Formula; Symmetry; Case; Functional; Remark; Result
amorphous InGaZnO_x (In/Ga/Zn molar ratio 3/1/2); -; "O atom (bonded to 2 In and 2 Zn; 2.57 Å from the defect) at an O vacancy holding one H (charge +1; as H on metal; the missing O was bonded to 3 In and 1 Zn; nearest metals Zn at 2.0 Å, In at 2.2 Å, In at 2.5 Å, In at 2.5 Å and In at 3.6 Å)"; HSE06 on r²SCAN geometries; "such values missed their lab check; a learned potential made the glass"; C_Q (e²qQ/h) of ¹⁷O -1.63 MHz
alpha-quartz silica; P3_221, No. 154; point defect V_Si, charge -4, atom: Si with 5 O at 1.66 to 1.85 Å and 1 Si at 2.50 Å, 1.8 Å from the defect; PBEsol ΔSCF on r²SCAN geometries; "such values missed their lab check; an unsure alignment; the frozen core may make Si's shifts 10 to 20% too large"; Si 2p core-level binding energy shift from the defect-free crystal -2.70 eV
CH3 adlayer on Al-terminated Al3Ta(110); -; supercell area of 1.4 nm²; RPBE//rev-vdW-DF2; not checked against measurements; "average E_ads at 0.7 adsorbates/nm², negative for exothermic adsorption -1.79 eV; average E_ads at 2.9 adsorbates/nm², negative for exothermic adsorption -1.72 eV; average E_ads at 4.3 adsorbates/nm², negative for exothermic adsorption -1.67 eV; average E_ads at 5.7 adsorbates/nm², negative for exothermic adsorption -1.54 eV; average E_ads at 7.2 adsorbates/nm², negative for exothermic adsorption -1.42 eV; average E_ads at 8.6 adsorbates/nm², negative for exothermic adsorption -1.27 eV"
anatase TiO2 with 1 Ti replaced by Sn in a supercell of 8 formula units; -; sp. gr. P-42m, zero applied stress, in the ideal anatase basis with b ≥ a; r²SCAN+rVV10; not checked against measurements; "unit-cell edge length a 3.792 Å; lattice parameter b 3.792 Å; cell length c 9.702 Å; cell volume per formula unit 34.88 Å³"
β-Si3N4(0001) surface with 6.0 NH2/nm² and 6.0 NH/nm²; -; reaction N-H* + SiMe3(NEt2) → N-SiMe3* + HNEt2 (first ligand exchange), 1.50 nm² supercell; HSE06-D3(BJ)//r²SCAN+rVV10; "r2SCAN+rVV10 missed its lab check on barriers; a higher saddle may lie on the way; includes a rearrangement after desorption"; maximum uphill energy along the full pathway through desorption, from any state to any later one 1.80 eV
O-covered TiN(111) (1 ML O in the sites the next N layer would occupy), 1/3 of the O carrying H; -; reaction Mo(CO)6 → Mo(CO)5* + CO, lateral cell area 0.93 nm², under 10 Pa of gas; transition-state theory on r²SCAN+rVV10; "this method missed its lab check on sticking probabilities; the saddle may be that of another motion"; "lg(r_net / s⁻¹) per site, competing pathways excluded, T = 150 °C -10.1; lg(r_net / s⁻¹) per site, competing pathways excluded, T = 250 °C -8.1; lg(r_net / s⁻¹) per site, competing pathways excluded, T = 350 °C -6.8; lg(r_net / s⁻¹) per site, competing pathways excluded, T = 450 °C -5.7"
gas-phase dissociation GeMeF → GeMe + F; -; -; ωB97M-V//ωB97X-D3(BJ); not checked against measurements; bond cleavage energy at 0 K 5.45 eV
Σ3 (11-1)/(-1-15)[1-10] asymmetric tilt grain boundary in CsCl-type RuAl; -; -; r²SCAN + Landauer transport; this method missed its lab check on pure metals' clean boundaries; "specific resistance (resistance × area) 1.11 fΩ m²; mean electron reflectance with the (11-1) grain as the incident side 61.1 %; mean electron reflectance with the (-1-15) grain as the incident side 58.4 %; ballistic Landauer conductance per unit area 0.5399 ×10¹⁵ S/m²"
CCNH2/NiSi(111) with mixed Ni/Si termination; -; -; RPBE//rev-vdW-DF2; the same calculation in rev-vdW-DF2 missed its lab check; energy of formation from CH4(g), NH3(g) and H2(g) 3.83 eV
the gas-phase dissociative ionization e⁻ + SiClBrI → SiClBr⁺ + I + 2 e⁻; -; -; ωB97M-V//ωB97X-D3(BJ); not checked against measurements; thermochemical threshold at 0 K 10.65 eV
aqueous conversion of C6H8NO6⁻ (singlet, protonated at amine N and carboxyl O) to C6H8NO6⁻ (singlet, closed by a hydrogen bond from an acidic OH to another of its oxygens, protonated at amine N and carboxyl O); -; ligand, in any protonation state: nitrilotriacetate; ωB97M-V/SMD//B3LYP-D4 with no outer waters; not checked against measurements; change in standard Gibbs free energy at 25 °C 6.0 kJ mol⁻¹
180° wall between polar domains on the (11-20) plane of wurtzite Al0.500Mg0.250Hf0.250N; -; armchair IDB, one random alloy configuration, 240 sites; LDA on r²SCAN+rVV10 geometries; not checked against measurements; "areal energy density of the domain wall 201 mJ/m²; mean Eb for domain wall motion by one step, wall kept flat 102 mJ/m²"
an isolated pair of neutral Ba and W atoms; -; lowest electronic state found; scalar-relativistic r²SCAN; -; "highest occupied molecular orbital energy at a separation of 0.4 Å -3.67 eV; highest occupied molecular orbital energy at a separation of 0.45 Å -5.37 eV; highest occupied molecular orbital energy at a separation of 0.5 Å -5.36 eV; highest occupied molecular orbital energy at a separation of 0.6 Å -1.43 eV; highest occupied molecular orbital energy at a separation of 0.7 Å -3.27 eV; highest occupied molecular orbital energy at a separation of 0.8 Å -4.34 eV"
MnP-type palladium monosilicide; Pnma, No. 62; -; PBEsol + Boltzmann transport; the same calculation in r2SCAN missed its lab check; "phonon-limited electrical resistivity along a at 673 K 28.6 μΩ-cm; ρph along the b axis at 673 K 38.4 μΩ-cm; c-axis phonon-limited resistivity at 673 K 36.8 μΩ-cm; average electrical resistivity over crystal directions at 673 K, phonon scattering only 34.0 μΩ-cm"
amorphous InGaZnO4 surface with OH at an areal density of 6.9 nm⁻²; -; "C atom (bonded to 3 H and C; one of 4 alike) of intact adsorbed Si(OEt)4, adsorbate coverage of 0.86 per nm²"; r²SCAN+rVV10; "one small patch, and a learned potential made the glass; the surface is metastable, as it has a lower form; partly dissociated, with a bond stretched by over 18%; a bond of the surface opens"; "r(C-H) 1.09 Å; bond distance R(C–C) 1.52 Å; height z (z = 0 at the top heavy atom of the adsorbate-free surface) 1.7 Å"
reaction Ru(EtCp)2* → Ru(cyclo[C(CHCH3)CHCHCHCH])(EtCp)* + H* on Ru(0001) precovered with 7.5 NH per nm²; -; supercell area of 1.59 nm²; optB88-vdW//rev-vdW-DF2; the same calculation in rev-vdW-DF2 missed its lab check on clean surfaces' barriers; Ea from the adsorbed reactant 1.36 eV